Q: What does r2SCAN meta-GGA give for SrBaNH (Cm) (remark: doubtful)?
A: The electron effective mass m* is 0.58 mₑ.

Task: estimate the HSE06 hybrid DFT result for PbMg<sub>2</sub>Se<sub>2</sub>Te (Cmc2<sub>1</sub>) (remark: doubtful: the result may have an error that comes from the set-up or the analysis).
Answer: electron effective mass m* 0.44 mₑ

Task: estimate the r²SCAN+D3(BJ) result for GaAlS<sub>2</sub>F<sub>2</sub> (Pm).
Answer: electron effective mass m* 0.33 mₑ

Task: estimate the DFT (PBEsol) result for Sn<sub>2</sub>Zn<sub>3</sub>SiO<sub>9</sub> (C2).
Answer: electron effective mass m* 0.31 mₑ

Q: What does DFT (PBEsol) give for SnMg<sub>3</sub>SrN<sub>4</sub> (Cm)?
A: The electron effective mass m* is 0.17 mₑ.

Task: estimate the BEEF-vdW result for an atomically thin sheet of Mn<sub>2</sub>CdBr<sub>6</sub> (P-31m) (1L).
Answer: electron effective mass m* 1.77 mₑ

Task: estimate the vdW-DF-C09 result for MgZn3Ge2O8 (R-3m).
Answer: electron effective mass m* 0.24 mₑ

Task: estimate the rSCAN result for a sheet of C2N2H5Cl (Cmc21) (2 layers).
Answer: electron effective mass m* 3.38 mₑ

Q: What does r2SCAN meta-GGA give for CuAg<sub>2</sub>PS<sub>4</sub> (I-4)?
A: The electron effective mass m* is 0.23 mₑ.

Task: estimate the vdW-DF3-opt2 result for HgCdMg<sub>2</sub>SeTe<sub>3</sub> (Pm).
Answer: electron effective mass m* 0.10 mₑ

Task: estimate the TASK result for a sheet of ScSCl (Pmmn) (2 layers).
Answer: electron effective mass m* 0.87 mₑ

Q: What does DFT-LDA give for MoWS<sub>3</sub>Se (P2/m)?
A: The electron effective mass m* is 0.58 mₑ.

Task: estimate the DFT (PBEsol) result for Zn<sub>6</sub>HgCdTe<sub>8</sub> (Cm).
Answer: electron effective mass m* 0.06 mₑ

Q: What does r2SCAN meta-GGA give for NbTaK<sub>2</sub>O<sub>6</sub> (Imm2)?
A: The electron effective mass m* is 0.48 mₑ.

Task: estimate the HSE06+D3(BJ) result for At2Br (C2).
Answer: electron effective mass m* 0.63 mₑ

Task: estimate the AM05 result for Cd<sub>2</sub>Na<sub>2</sub>RbCsO<sub>4</sub> (C2).
Answer: electron effective mass m* 0.31 mₑ